Computed values

clean C54 TiSi₂(001) surface, surface Ti atom (bonded to 8 Si, and to S of the adsorbate; 0.1 Å below the adsorbate-free surface's top heavy atom) beside reacted SOCl2 (split into S (on Si and Ti), O (on Si and Ti) and 2 × Cl (on Ti)), adsorbed at an areal density of 0.64/nm² by r2SCAN+rVV10 (remark: the thin slab distorts; the surface is metastable, as it has a lower form; other products may be lower) => min. Ti-Si bond distance 2.54 Å, maximum Ti–Si bond length 3.02 Å, titanium–sulfur bond distance to the adsorbate 2.52 Å